IrBO3 (R-3c), temperature: 300, mass of: Ir, mass: 102.9; Boltzmann equation in r2SCAN, with Ir's mass set to 102.9; relative coherence contribution to the lattice thermal conductivity at 300 K (BTE, r2SCAN, one element's mass changed) 0.56 %; four-phonon contribution to the total scattering rate of heat-carrying phonons at 300 K with one element's mass modified (BTE, r2SCAN) 2.8 %; phonon mean free path at 50% cumulative lattice thermal conductivity at 300 K (BTE, r2SCAN, one element's mass changed) 142.7 nm; lattice thermal conductivity along the a axis at 300 K from the Boltzmann transport equation in r2SCAN with the atomic mass of one element changed 66.12 W/(m K); b-direction κ_ph at 300 K from the Peierls–Boltzmann equation at the r²SCAN level, with one element assigned a different atomic mass 66.12 W/(m K); lattice thermal conductivity along the c axis at 300 K (BTE, r2SCAN, one element's mass modified) 59.81 W/(m K)
tetragonal SnZnAg₂Te₄ (#82), temperature: 300, mass of: Sn, mass: 28.0; Boltzmann equation in r2SCAN, with Sn's mass set to 28; relative coherence contribution to the lattice thermal conductivity at 300 K (BTE, r2SCAN, one element's mass changed) 5.21 %; four-phonon contribution to the total scattering rate of heat-carrying phonons at 300 K with one element's mass modified (BTE, r2SCAN) 25.7 %; phonon mean free path at 50% cumulative lattice thermal conductivity at 300 K (BTE, r2SCAN, one element's mass changed) 92.7 nm; lattice thermal conductivity along the a axis at 300 K from the Boltzmann transport equation in r2SCAN with the atomic mass of one element changed 1.53 W/(m K); b-direction κ_ph at 300 K from the Peierls–Boltzmann equation at the r²SCAN level, with one element assigned a different atomic mass 1.53 W/(m K); lattice thermal conductivity along the c axis at 300 K (BTE, r2SCAN, one element's mass modified) 1.64 W/(m K)
tetragonal SnGa₂ZnN₄ (#82), temperature: 300, mass of: Sn, mass: 70.0; Boltzmann equation in r2SCAN, with Sn's mass set to 70; relative coherence contribution to the lattice thermal conductivity at 300 K (BTE, r2SCAN, one element's mass changed) 0.15 %; four-phonon contribution to the total scattering rate of heat-carrying phonons at 300 K with one element's mass modified (BTE, r2SCAN) 3.6 %; phonon mean free path at 50% cumulative lattice thermal conductivity at 300 K (BTE, r2SCAN, one element's mass changed) 313.2 nm; lattice thermal conductivity along the a axis at 300 K from the Boltzmann transport equation in r2SCAN with the atomic mass of one element changed 72.16 W/(m K); b-direction κ_ph at 300 K from the Peierls–Boltzmann equation at the r²SCAN level, with one element assigned a different atomic mass 72.16 W/(m K); lattice thermal conductivity along the c axis at 300 K (BTE, r2SCAN, one element's mass modified) 73.01 W/(m K)
NaMgBr3 (Pnma), temperature: 300, mass of: Br, mass: 35.5; Boltzmann equation in r2SCAN, with Br's mass set to 35.5; relative coherence contribution to the lattice thermal conductivity at 300 K (BTE, r2SCAN, one element's mass changed) 42.00 %; four-phonon contribution to the total scattering rate of heat-carrying phonons at 300 K with one element's mass modified (BTE, r2SCAN) 20.0 %; phonon mean free path at 50% cumulative lattice thermal conductivity at 300 K (BTE, r2SCAN, one element's mass changed) 6.0 nm; lattice thermal conductivity along the a axis at 300 K from the Boltzmann transport equation in r2SCAN with the atomic mass of one element changed 1.03 W/(m K); b-direction κ_ph at 300 K from the Peierls–Boltzmann equation at the r²SCAN level, with one element assigned a different atomic mass 1.04 W/(m K); lattice thermal conductivity along the c axis at 300 K (BTE, r2SCAN, one element's mass modified) 0.90 W/(m K)
cubic AcAs (#225), temperature: 300, mass of: As, mass: 31.0; Boltzmann equation in r2SCAN, with As's mass set to 31; relative coherence contribution to the lattice thermal conductivity at 300 K (BTE, r2SCAN, one element's mass changed) 0.00 %; four-phonon contribution to the total scattering rate of heat-carrying phonons at 300 K with one element's mass modified (BTE, r2SCAN) 13.0 %; phonon mean free path at 50% cumulative lattice thermal conductivity at 300 K (BTE, r2SCAN, one element's mass changed) 106.5 nm; lattice thermal conductivity along the a axis at 300 K from the Boltzmann transport equation in r2SCAN with the atomic mass of one element changed 11.81 W/(m K); b-direction κ_ph at 300 K from the Peierls–Boltzmann equation at the r²SCAN level, with one element assigned a different atomic mass 11.81 W/(m K); lattice thermal conductivity along the c axis at 300 K (BTE, r2SCAN, one element's mass modified) 11.81 W/(m K)
hexagonal calcium polonide (CaPo) (#194), temperature: 300, mass of: Ca, mass: 87.6; Boltzmann equation in r2SCAN+rVV10, with Ca's mass set to 87.6; relative coherence contribution to the lattice thermal conductivity at 300 K (BTE, r2SCAN, one element's mass changed) 3.71 %; four-phonon contribution to the total scattering rate of heat-carrying phonons at 300 K with one element's mass modified (BTE, r2SCAN) 10.1 %; phonon mean free path at 50% cumulative lattice thermal conductivity at 300 K (BTE, r2SCAN, one element's mass changed) 25.1 nm; lattice thermal conductivity along the a axis at 300 K from the Boltzmann transport equation in r2SCAN with the atomic mass of one element changed 2.97 W/(m K); b-direction κ_ph at 300 K from the Peierls–Boltzmann equation at the r²SCAN level, with one element assigned a different atomic mass 2.97 W/(m K); lattice thermal conductivity along the c axis at 300 K (BTE, r2SCAN, one element's mass modified) 3.61 W/(m K)
tetragonal MgAg₂GeTe₄ (#121), temperature: 300, mass of: Ag, mass: 63.5; Boltzmann equation in r2SCAN, with Ag's mass set to 63.5; relative coherence contribution to the lattice thermal conductivity at 300 K (BTE, r2SCAN, one element's mass changed) 6.55 %; four-phonon contribution to the total scattering rate of heat-carrying phonons at 300 K with one element's mass modified (BTE, r2SCAN) 27.3 %; phonon mean free path at 50% cumulative lattice thermal conductivity at 300 K (BTE, r2SCAN, one element's mass changed) 26.7 nm; lattice thermal conductivity along the a axis at 300 K from the Boltzmann transport equation in r2SCAN with the atomic mass of one element changed 1.58 W/(m K); b-direction κ_ph at 300 K from the Peierls–Boltzmann equation at the r²SCAN level, with one element assigned a different atomic mass 1.58 W/(m K); lattice thermal conductivity along the c axis at 300 K (BTE, r2SCAN, one element's mass modified) 1.15 W/(m K)
orthorhombic WErB₄ (#55), temperature: 300, mass of: B, mass: 30.0; Boltzmann equation in r2SCAN, with B's mass set to 30; relative coherence contribution to the lattice thermal conductivity at 300 K (BTE, r2SCAN, one element's mass changed) 1.08 %; four-phonon contribution to the total scattering rate of heat-carrying phonons at 300 K with one element's mass modified (BTE, r2SCAN) 1.5 %; phonon mean free path at 50% cumulative lattice thermal conductivity at 300 K (BTE, r2SCAN, one element's mass changed) 173.5 nm; lattice thermal conductivity along the a axis at 300 K from the Boltzmann transport equation in r2SCAN with the atomic mass of one element changed 22.60 W/(m K); b-direction κ_ph at 300 K from the Peierls–Boltzmann equation at the r²SCAN level, with one element assigned a different atomic mass 19.54 W/(m K); lattice thermal conductivity along the c axis at 300 K (BTE, r2SCAN, one element's mass modified) 24.68 W/(m K)